formula, symmetry, method, transverse speed of sound in a polycrystal [km/s], elastic Debye temperature [K]
CdAlMo8Ge2C4, Imm2, PET-MAD-S 1.6 (machine-learned potential), 3.339, 462.0
Lu5ScIrO12, P1, HSE06, 2.877, 411.3
CdZn2Li3Rb3S6, F222, PET-MAD-S 1.6 (machine-learned potential), 2.257, 263.8
Ta4NiPt, I422, PBEsol, 2.458, 323.3
ordered Cs0.5Rb0.5CaH3, Fm-3m, r2SCAN, 2.795, 343.4
Sc2InGa4AlAs8, Pm, PET-OMat-S (machine-learned potential), 2.141, 241.9
ZrNbMn4, P-3m1, PBEsol, 2.617, 372.1
FeCo5Ni2, I4/mmm, PBEsol, 3.418, 518.8
Pd2CrV5, P-4m2, SevenNet-0 (machine-learned potential), 1.869, 264.2
Pt4CrV3, I4/mmm, PET-OMat-S (machine-learned potential), 2.950, 402.6
Mg3Se2S, Pm, PET-OMAD-S+D3(BJ) (machine-learned potential), 1.989, 231.9
ordered Cu2CdSiTe1.5Se2.5, Cm, PET-MAD-S 1.6 (machine-learned potential), 1.773, 203.2